An oxygen–germanium defect pair (O_i–Ge_Ga) in β-gallium(III) oxide (lowest-energy configuration for each charge state) was studied in HSE06 hybrid DFT (remark: not checked against measurements), where its relaxation volume (charge -1, Fermi level at the valence band top) equals 10.9 Å³, its relaxation volume (charge -1, Fermi level at the conduction band bottom) equals 3.5 Å³, its slope of the formation energy with tensile biaxial strain in the (001) plane (charge -1, Fermi level at the valence band top) equals -171 meV/% and its slope of the formation energy with tensile strain under uniaxial stress along [100] (charge -1, Fermi level at the valence band top) equals -6 meV/%.

cyclo-CH2CH2CH2CH2CHCH adsorbed on Co(0001) was studied in r2SCAN+rVV10//rev-vdW-DF2 (remark: the same calculation in rev-vdW-DF2 missed its lab check on binding energies), where its harmonic free energy of adsorption at 10 Pa (200 °C) equals -0.03 eV, its harmonic free energy of adsorption at 10 Pa (300 °C) equals 0.24 eV and its harmonic free energy of adsorption at 10 Pa (400 °C) equals 0.51 eV.

the gas-phase reaction Ta(SiH3)F4 → TaF4 + SiH3 was studied in ωB97M-V//PBE0-D3(BJ) (remark: not checked against measurements), where its bond dissociation enthalpy at 298 K equals 223.5 kJ/mol, its Gibbs energy of reaction at 298 K and 1 bar equals 175 kJ/mol, its Gibbs energy of reaction at 500 K and 1 bar equals 142 kJ/mol and its Gibbs energy of reaction at 700 K and 1 bar equals 109 kJ/mol.

Within HSE06 on r2SCAN geometries, an O atom (neighbours Zn at 1.87 Å (which has 4 O), Ga at 1.89 Å (4 O), In at 2.21 Å (6 O); 2.16 Å from the defect) at an O vacancy holding two H (charge 0; as two H on metals; the missing O was bonded to 1 In and 2 Ga; nearest metals Ga at 2.0 Å, Ga at 2.0 Å, In at 2.4 Å, Zn at 2.9 Å and Zn at 3.0 Å) in amorphous InGaZnO4 (a-InGaZnO4) (remark: such values missed their lab check; a learned potential made the glass) is found to have a quadrupole coupling C_Q of ¹⁷O of 4.43 MHz and a field-gradient asymmetry η of 0.12.